DFT results

1. Li2PdGa in F-43m: DFT (PBEsol) bulk modulus B0 77 GPa
2. RhCuAl₄ in I422: SevenNet-l3i5 (machine-learned potential) bulk modulus B0 120 GPa
3. TaAlRu2 in P4/mmm: DFT (PBEsol) bulk modulus B0 247 GPa
4. zincblende AlP, at 1.5 GPa: DFT (PBEsol) bulk modulus B0 93 GPa; vs experimental value: AlP (F-43m) at ambient pressure: bulk modulus 95 GPa
5. Na in Im-3m, at 8 GPa: DFT-LDA bulk modulus B0 35 GPa; vs experimental value: Na (Im-3m) at ambient pressure: bulk modulus 6.4 GPa (298 K)
6. ZrHg₃ in Pm3̄m: DFT (PBEsol) bulk modulus B0 103 GPa
7. GaAlBAs3 in P3m1: DFT (PBEsol) bulk modulus B0 82 GPa
8. LiIrGa2 in Fm-3m, at 12 GPa: PET-OMAD-S (machine-learned potential) bulk modulus B0 185 GPa
9. CdMgSSe in P3m1: DFT (PBEsol) bulk modulus B0 55 GPa
10. La₄P₃Te in Pm3̄m: DFT (PBEsol) bulk modulus B0 75 GPa
11. BeO in P4₂/mnm: DFT (PBEsol) bulk modulus B0 206 GPa; vs experimental value: BeO (P63mc): bulk modulus 224.4 GPa (ground-state structure, not zinc-blende)
12. RuSe2 in Pa-3, at 3 GPa: PET-OMAD-S (machine-learned potential) bulk modulus B0 161 GPa
13. Na₂CuO₂ in I4/mmm: SevenNet-l3i5 (machine-learned potential) bulk modulus B0 43 GPa
14. ordered CsI₀.₅Cl₀.₅ in P4/mmm: DFT (PBE) bulk modulus B0 17 GPa
15. B₂NP in P3m1: DFT (PBEsol) bulk modulus B0 224 GPa
16. zinc-blende ZnS in F-43m, +0.8% biaxial strain in the (001) plane: DFT (PBEsol) bulk modulus B0 78 GPa; vs experimental value: unstrained ZnS (zincblende, F-43m): bulk modulus 75 GPa
17. CuAu-ordered Ga₀.₅In₀.₅Sb in P4̄m2: DFT (PBEsol) bulk modulus B0 47 GPa
18. antifluorite Mg₂Sn in Fm3̄m, at 0.5 GPa: DFT (PBEsol) bulk modulus B0 46 GPa; vs experimental value: Mg2Sn (Fm-3m) at ambient pressure: bulk modulus 41.66 GPa (298 K, adiabatic)
19. InGaBP₃ in Imm2: DFT (PBEsol) bulk modulus B0 95 GPa
20. HgGaO₂ in P6₃/mmc: PET-MAD-S 1.6 (machine-learned potential) bulk modulus B0 132 GPa
21. HfVWC₂ in R3m: DFT (r2SCAN) bulk modulus B0 251 GPa
22. ZrOs₂ in P6₃/mmc: DFT (PBEsol) bulk modulus B0 289 GPa
23. WMoCSi in P3m1: PET-MAD-S 1.6 (machine-learned potential) bulk modulus B0 260 GPa
24. C15 ZrMo2 in Fd-3m: PET-OMAD-S (machine-learned potential) bulk modulus B0 177 GPa; vs experimental value: bulk modulus 200.4 GPa
25. PbAl₂C₂ in P3̄m1: SevenNet-l3i5 (machine-learned potential) bulk modulus B0 107 GPa
26. Ca₂PBr in R3̄m: DFT (PBEsol) bulk modulus B0 38 GPa
27. Ta₃V in Fm3̄m: DFT (PBEsol) bulk modulus B0 203 GPa
28. Ga3PSb2 in Imm2: DFT (PBEsol) bulk modulus B0 61 GPa
29. rocksalt InN in Fm3̄m: DFT (PBEsol) bulk modulus B0 179 GPa; vs experimental value: bulk modulus 170 GPa (rocksalt)
30. HfTaNbC₃ in I4mm: PET-OMAD-S (machine-learned potential) bulk modulus B0 269 GPa
31. TaW2 in I4/mmm: DFT-LDA bulk modulus B0 296 GPa
32. CdZnSeTe in P3m1: PET-OMAD-S (machine-learned potential) bulk modulus B0 47 GPa